At the r2SCAN molecular dynamics level, a primary knock-on tellurium atom in Sb₂Te₃ (tetradymite structure, PKA bonded to 6 Sb, 140-atom supercell at 0 K, r2SCAN+rVV10 lattice constants, recoil direction [0.66 -1 0.34 -0.02], 48° off the nearest bond direction, impact parameter 0.9 Å to the Te atom 4.2 Å ahead) shows a maximum displacement of the primary knock-on atom after a recoil of 6.91 eV of 1.96 Å, a maximum displacement of the primary knock-on atom after a recoil of 9.95 eV of 2.55 Å, a maximum displacement of the primary knock-on atom after a recoil of 11.9 eV of 2.88 Å, a maximum displacement of the primary knock-on atom after a recoil of 14.3 eV of 3.17 Å, a maximum displacement of the primary knock-on atom after a recoil of 15.7 eV of 3.80 Å and a maximum displacement of the primary knock-on atom after a recoil of 17.2 eV of 3.68 Å.